Task: estimate the GGA-PBEsol result for VTaO5 [Pnma] (-1.2% biaxial strain parallel to (001)).
Answer: strain energy 2.636 meV/atom and mean in-plane stress σ∥ (positive = tensile) -1.969 GPa

Q: What does GGA-PBEsol give for Ga3Al2Sb3Bi2 [R3m] (-1% biaxial strain parallel to (0001))?
A: The length of lattice vector a is 4.349 Å, the cell length c is 54.08 Å, the mass per unit volume is 5.885 g/cm³, the mean nearest-neighbour (NN) spacing is 2.667 Å, the minimum first-shell coordination distance d_min of Ga is 2.650 Å and the maximum distance from Ga to its first-shell neighbors is 2.729 Å.